Computed values

rev-vdW-DF2 predicts that C20H8N2S4 (P2_1) (at 4.5 GPa) has a directionally averaged hole effective mass (harmonic mean) of 1.354 m_0.